Simulation summary

compound	symmetry	case	functional	remark	result
m-hafnium(IV) oxide	-	Ba substituting for Hf adjacent to Nb substituting for Hf	HSE06	-	spin magnetic moment in the -1 charge state 0 μ_B; spin magnetic moment in the -2 charge state 1 μ_B; spin magnetic moment in the -3 charge state 2 μ_B
monoclinic gallium sesquioxide	-	C substituting for O adjacent to Fe substituting for Ga	HSE06	the host may rearrange around C_O–Fe_Ga(+6); C_O–Fe_Ga(+6) may not be converged	spin magnetic moment in the +6 charge state 5 μ_B
α-quartz SiO2	P3221	F on O's site next to Mg on Si's site	HSE06	the host may rearrange around F_O–Mg_Si(+1)	spin magnetic moment in the +1 charge state 0 μ_B